Calculated properties

A-lanthanum(III) oxide, Hf on the La site next to a H interstitial defect, charge +2, on the O site with 4 La at 2.37 to 2.45 Å; r2SCAN meta-GGA (remark: such values missed their lab check); initial-state O 1s binding-energy shift from the perfect crystal (one atom 3.5 Å from the defect's centre): 0.30 eV; initial-state O 1s binding-energy shift from the perfect crystal (one atom 3.8 Å from the defect's centre): 0.29 eV
ordered In0.5Al0.5P in P-4m2, no. 115, B on the Al site; HSE06 hybrid DFT; distance from the B atom to its nearest neighbour, P (charge 0): 2.08 Å; displacement of the B atom from the lattice site (charge 0): 0.00 Å
2H-aluminum nitride, Zn on the Al site next to a H interstitial defect, charge -1, spin 1/2, about Cs symmetry, nucleus: N with 3 Al at 1.84 to 1.88 Å, 1 Zn at 2.04 Å and 1 H at 2.07 Å, 2.07 Å from the atom with the most spin, mean of 2 alike; r²SCAN on HSE06 geometries (remark: this charge is never the stable one; the sign means little, as η is near 1); quadrupole coupling eQVzz/h of ¹⁴N: 0.46 MHz
C substituting for O, with H added, near the a-HfO2/a-InGaZn4O7 interface, 0.2 Å into the amorphous HfO2 from interface 1; HSE06 hybrid DFT (remark: one site in one model; a metastable level; the glass itself may hold the carrier; its depth differs with its charge; this method missed its lab check); transition level above valence band of amorphous InGaZn4O7 (0/-1): 2.13 eV
clean rutile TiO2(110) surface, etch step *Ti + *OH + HF(g) → *Ti-F + H2O(g) (HF turning OH into H2O; once the site has reacted with 1 HF), 1.15 nm² cell; r²SCAN+rVV10 (remark: not checked against measurements; no saddle was found; sensitive to the slab's thickness); activation barrier (from the start of the path): 0.00 eV
β-gallia in C2/m, no. 12, Be on the Ga site next to a missing O atom, charge 0, spin 1/2, on the Ga site with 4 O at a mean 1.84 Å and the O site with 3 Ga at a mean 1.91 Å, about Cs symmetry, nucleus: Ga with 6 O at 1.93 to 2.12 Å, 3.08 Å from the atom with the most spin, mean of 2 alike; HSE06 hybrid DFT (remark: this charge is never the stable one; the isotropic part lacks core polarization); isotropic ⁶⁹Ga hyperfine coupling a: 44.1 MHz; axial ⁶⁹Ga hyperfine coupling b (A∥ = a + 2b): 0.69 MHz
gaseous i-C4H10, name: isobutane; G0W0@ωB97X-D3(BJ)//ωB97X-D3(BJ); binding energy of occupied level 7 (counted from the highest, with levels of like energy grouped): 18.9 eV
H interstitial near the interface of SiO2 on Si(001) at +1.5% biaxial strain, 1.2 Å into the amorphous SiO2 from interface 1, bonded to 1 Si at charge +1, bonded to 1 H at charge -1, Fermi level at the VBM of Si, against H2 molecules; r2SCAN meta-GGA (remark: one site in one model; its rebonding leaves an atom further out short of a bond; the H stays a proton, with its electrons on the stack's own atoms; not checked against measurements); formation energy (charge 0): 1.15 eV
zinc-blende SiGe in F-43m, P on Si's site next to a vacancy of Ge, an ordered alloy, net spin 0 μB at charge -1 and 1 μB at charge -2; HSE06 hybrid DFT (remark: the same atoms are lower as another defect; such energies were too low in their lab check); vertical photoionization energy (electron release from charge -2): 0.20 eV; vertical emission energy if radiative (hole capture at charge -2): 0.89 eV
Ta2N (ditantalum nitride) in P-3m1, no. 164, isolated 1.78 nm thick (10-10) slab, 20 atomic layers, both faces Ta-terminated and cut 0.89 Å above the next Ta layer, 300 K, current along [0001]; RPBE on rescaled r²SCAN geometries (remark: not checked against measurements; functionals differ widely on its moments); ballistic conductance per width: 15.3 G₀/nm; ballistic conductance per cross-sectional area: 0.663 ×10¹⁵ S/m²; ratio to the bulk's ballistic conductance per area: 0.742; ratio to the bulk's conductivity (at the same constant relaxation time): 0.415
TiI2* → TiI* + I* on Si/Ti-terminated Ti5Si3(0001); harmonic transition-state theory on rev-vdW-DF2 (remark: this method missed its lab check on barriers); log10 of the forward rate constant in s⁻¹ (200 °C): 11.7; log10 of the forward rate constant in s⁻¹ (300 °C): 11.8; log10 of the forward rate constant in s⁻¹ (400 °C): 11.9
4H-SiC in P63mc, vanadium (V, which isn't a vacancy) on Si's site next to a vacancy of Si, 4H polytype, charge -2, spin 1/2, on the hexagonal site of Si and the quasi-cubic site of Si, about C1 symmetry, nucleus: C with 4 Si at 1.88 to 1.91 Å, 2.93 Å from the atom with the most spin; r²SCAN on HSE06 geometries (remark: the ground state is unsure; in a test radical the isotropic part was over 25% off the all-electron value); isotropic ¹³C hyperfine coupling a: 16.9 MHz; axial ¹³C hyperfine coupling b (A∥ = a + 2b): 5.91 MHz
amorphous InGaZnO4 of low density (5.53 g/cm³), O atom (neighbours Ga at 1.82 Å (which has 4 O), Ga at 1.86 Å (4 O), Zn at 2.02 Å (4 O); 2.41 Å from the defect) at an O vacancy (charge +2; the missing O was bonded to 3 Ga and 1 Zn; nearest metals Ga at 2.1 Å, Zn at 2.3 Å, Ga at 2.4 Å, Ga at 2.4 Å and Ga at 3.1 Å), 1 eV broadening, energy scale calibrated to ZnO's measured peak; LAK with a full core hole on r²SCAN geometries (remark: not checked against measurements; a learned potential made the glass); peak cross-section of the O K-edge absorption (the only peak): 1.11 Mb
amorphous In-Ga-Zn oxide (In:Ga:Zn = 1:3:2), O atom (bonded to 1 In and 2 Ga; 2.77 Å from the defect) at an O vacancy (charge +2; the missing O was bonded to 1 In and 2 Ga; nearest metals Ga at 2.4 Å, In at 2.5 Å, Ga at 2.5 Å, Zn at 2.9 Å and Zn at 3.3 Å); LAK on r²SCAN geometries (remark: such values missed their lab check; a learned potential made the glass); quadrupole coupling C_Q of ¹⁷O: 5.61 MHz
wurtzite GaN in P63mc, Rh on Ga's site, charge +2; r2SCAN meta-GGA (remark: such values missed their lab check); initial-state N 1s binding-energy shift from the perfect crystal (mean over 3 atoms 1.9 Å from the defect's centre): 2.14 eV; initial-state N 1s binding-energy shift from the perfect crystal (one atom 2.0 Å from the defect's centre): 2.05 eV; initial-state N 1s binding-energy shift from the perfect crystal (one atom 3.2 Å from the defect's centre): 0.87 eV
a single Ir adatom on Al(110); GGA-PBEsol (remark: the same calculation in r2SCAN+rVV10 missed its lab check on metal adatoms; the adatom is metastable, as it's lower once it enters or rearranges the surface); adsorption energy from the free atom (negative if bound): -9.272 eV
amorphous SiO2 with 4.1 OH/nm², band of the rock of CH3 bonded to Si (mixed with the antisymmetric Si-C stretch of CH3 bonded to Si; the 3rd highest in wavenumber of 3 such; one mode per cell) at the reacting site after the step O-H* + SiMe3(NC4H8) → O-SiMe2(NC4H8)* + CH4, 1.5 nm² cell; rev-vdW-DF2 (remark: not checked against measurements; one small patch, and a learned potential made the glass; the product may have lower forms); infrared intensity (per cell, field normal to the surface): 2.0 km/mol
tetragonal strontium titanium oxide, Ir on the Ti site, charge +1, spin 1, about C1 symmetry, nucleus: Sr with 12 O at 2.64 to 2.87 Å, 3.4 Å from the atom with the most spin; PBEsol on HSE06 geometries (remark: some of the distortion may be the host's own); net spin on the atom (in its Voronoi cell): 0.004 electrons
(110) surface of tungsten, initially bare, with 21.2 hydrogen atoms added per square nanometer, recoil ejection of WH from the surface, kick along the outward normal to the group WH as a whole with ligands that it shared with its neighbours, which has 10 W-W, 3 W-H and 1 H-W bonds to the surface and whose W lies 1.21 Å below the highest atom, 0.85 nm² cell at 0 K, one trajectory after a recoil of 10.95 eV, the departing fragment being the kicked atoms with any ligands that hung on them, less any that have broken away; r²SCAN molecular dynamics; magnetic moment within the departing fragment's atomic spheres (at 200.99 fs): 1.92 μB; magnetic moment within the departing fragment's atomic spheres (at 295.12 fs): 1.73 μB
step Al(CH3)2Cl* → Al(CH3)2* + Cl* on Cl-precovered CoAl(110) (Al/Co termination, 6.6 Cl nm⁻²), 0.91 nm² cell; RPBE//rev-vdW-DF2 (remark: an adsorbed state may be short-lived; the program warned about an electronic state; the layer rearranges into a higher form than its reference, and a lower one may exist; no saddle, and the path may rise further; the reactant is unbound in this method, so this means little); energy of the proposed path's top above the adsorbed reactant: 0.49 eV
ordered AlSb0.125As0.875 in F-43m, no. 216, Li on the Al site, an ordered alloy, on the 16e site with 4 As neighbours at a mean 2.48 Å, in the growth that favours it most, with chemical potentials relative to the elements of -1.02 eV for Li and -0.54 eV for Al; r²SCAN with HSE06 band edges (remark: not checked against measurements); formation energy with Fermi level at valence band top (charge -2): 3.46 eV; formation energy with Fermi level in mid gap: 1.81 eV
RhSi (rhodium silicide) in Pnma, no. 62, isolated 1.28 nm thick (001) slab, 16 atomic layers, both faces Si-terminated and cut 0.93 Å above the next Rh layer, 300 K, current along [010]; RPBE on rescaled r²SCAN geometries (remark: not checked against measurements); ballistic conductance per width: 8.39 G₀/nm; ballistic conductance per cross-sectional area: 0.504 ×10¹⁵ S/m²; ratio to the bulk's ballistic conductance per area: 1.38; ratio to the bulk's conductivity (at the same constant relaxation time): 1.26
diffusion of the pair of substitutional Zn and a vacancy on Al sites along the Σ5 (310)[001] symmetric tilt grain boundary in L12 Al3Sc; GGA-PBEsol (remark: not checked against measurements); migration barrier (along [001]): 1.01 eV; migration barrier (along [1-30]): 2.08 eV; migration barrier in the easiest direction minus the bulk's: -0.02 eV; migration barrier in the easiest direction minus the bulk's, plus the segregation energy: -1.34 eV
zinc-blende cadmium telluride, Nb on the Cd site, net spin 1 μB at charge +2 and 2 μB at charge +1; HSE06 hybrid DFT; mass-weighted displacement ΔQ between the charge states (+2/+1): 3.04 amu^½ Å; largest displacement of an atom between the charge states (+2/+1): 0.08 Å